Calculations on the (10-10) surface of Zr6CN2 (P-31m) (14.7 Å film) with MACE-MPA-0 (machine-learned potential) yield a surface energy of 1.86 J/m².
With PET-OMAD-S (machine-learned potential), we obtain for the (100) face of Al5P2AsSb2 (Imm2, No. 44) (d_slab = 4.1 Å) a surface energy of 0.64 J/m².
Calculations on the (001) face of HfCrAl4 (Pmma, No. 51) (d_slab = 6.6 Å) with HSE12 (remark: doubtful: it includes the strain energy of another functional's geometry) yield a surface energy of 0.79 J/m².
Calculations on the (010) face of Mn2HfWO8 (Cmmm, No. 65) (d_slab = 3.5 Å) with HSEsol (remark: not the ground state; doubtful: it includes the strain energy of another functional's geometry) yield a surface energy of 0.50 J/m².
Calculations on the (010) surface of Sr2AuIn3 (Cm) (7.3 Å film) with HSE06 (remark: doubtful: it includes the strain energy of another functional's geometry) yield a surface energy of 0.74 J/m².
With EAM (force field), we obtain for the (11-20) face of Co2AgCu (R-3m, No. 166) (d_slab = 5.2 Å) a surface energy of 1.55 J/m².
With PET-MAD-S 1.6 (machine-learned potential), we obtain for the (11-20) surface of CaAuSb (P63mc) (7.0 Å film) a surface energy of 0.76 J/m².
Calculations on the (11-20) face of ordered Ba0.5Sr0.5F (R-3m, No. 166) (d_slab = 8.8 Å) with HISS+SOC (remark: doubtful: it includes the strain energy of another functional's geometry) yield a surface energy of 0.36 J/m².
Calculations on the (010) face of Cu7Zn2Ga2 (Imm2, No. 44) (d_slab = 5.4 Å) with MS-B86bl (remark: doubtful: it includes the strain energy of another functional's geometry) yield a surface energy of 1.28 J/m².
Calculations on the (100) face of Ag2GeSTe2 (Cmc21, No. 36) (d_slab = 6.5 Å) with LDA (remark: doubtful: it includes the strain energy of another functional's geometry) yield a surface energy of 0.27 J/m².
Calculations on the (001) face of rock salt InSe (d_slab = 17.4 Å) with r2SCAN yield a surface energy of 0.24 J/m².
Calculations on the (11-20) face of Ti3VAl2N2 (P3m1, No. 156) (d_slab = 7.3 Å) with r2SCAN yield a surface energy of 2.37 J/m².
Calculations on the (001) face of TiTaGe (I4/mmm, No. 139) (d_slab = 7.1 Å) with PBEsol yield a surface energy of 1.55 J/m².
With PET-OMAD-S (machine-learned potential), we obtain for the (001) face of IrRh8 (I4/mmm, No. 139) (d_slab = 5.7 Å) a surface energy of 2.63 J/m².
With HSE06, we obtain for the (100) face of RhAl8 (I4/mmm, No. 139) (d_slab = 12.6 Å) (remark: doubtful: it includes the strain energy of another functional's geometry) a surface energy of 1.08 J/m².
With PBEsol, we obtain for the (0001) face of Li2ZnSi (P63/mmc, No. 194) (d_slab = 8.1 Å) a surface energy of 0.45 J/m².
With r2SCAN+rVV10, we obtain for the (001) face of CoGa2 (Cmcm, No. 63) (d_slab = 17.2 Å) a surface energy of 1.77 J/m².
With HSEsol, we obtain for the (001) face of Ta2NbW3Mo6 (Immm, No. 71) (d_slab = 6.7 Å) (remark: doubtful: it includes the strain energy of another functional's geometry) a surface energy of 3.68 J/m².
Calculations on the (010) face of Nb3MoRu (Cmcm, No. 63) (d_slab = 16.1 Å) with PBEsol yield a surface energy of 3.09 J/m².
With PET-OMat-S (machine-learned potential), we obtain for the (010) face of Ti3VC2N2 (C2/m, No. 12) (d_slab = 7.5 Å) a surface energy of 2.71 J/m².
Calculations on the (100) face of LaInOSe2 (P4/nmm, No. 129) (d_slab = 6.1 Å) with LDA (remark: doubtful: it includes the strain energy of another functional's geometry) yield a surface energy of 0.78 J/m².
Calculations on the (110) surface of AuAgIn (I4mm) (6.7 Å film) with r2SCAN (remark: doubtful: it includes the strain energy of another functional's geometry) yield a surface energy of 0.60 J/m².
Calculations on the (0001) face of Cs2TaBr6 (P-3m1, No. 164) (d_slab = 6.3 Å) with WC yield a surface energy of 0.05 J/m².
Calculations on the (11-20) face of SnC (R-3m, No. 166) (d_slab = 7.1 Å) with r2SCAN+rVV10 (remark: doubtful: it includes the strain energy of another functional's geometry) yield a surface energy of 0.67 J/m².
With vdW-DF, we obtain for the (110) surface of La2YNi (P4mm) (7.4 Å film) (remark: doubtful: it includes the strain energy of another functional's geometry) a surface energy of 0.95 J/m².
With PBEsol, we obtain for the (010) face of MgSe2 (C2/m, No. 12) (d_slab = 8.9 Å) a surface energy of 0.49 J/m².
Calculations on the (010) surface of BaMgF4 (Cmcm) (21.6 Å film) with r2SCAN-L (remark: doubtful: it includes the strain energy of another functional's geometry) yield a surface energy of 0.34 J/m².
With BEEF-vdW, we obtain for the (001) face of MoCo8 (I4/mmm, No. 139) (d_slab = 5.2 Å) (remark: doubtful: it includes the strain energy of another functional's geometry) a surface energy of 2.64 J/m².
With r2SCAN, we obtain for the (10-10) face of CuAuO2 (P63/mmc, No. 194) (d_slab = 10.3 Å) a surface energy of 0.73 J/m².
With PBEsol, we obtain for the (100) face of RbLi2F3 (Immm, No. 71) (d_slab = 5.8 Å) a surface energy of 0.42 J/m².
Calculations on the (100) surface of Zr3TiN4 (I4/mmm) (9.0 Å film) with PBEsol yield a surface energy of 1.58 J/m².
With PBEsol, we obtain for the (001) surface of SrBiAs (Cmcm) (10.8 Å film) a surface energy of 0.54 J/m².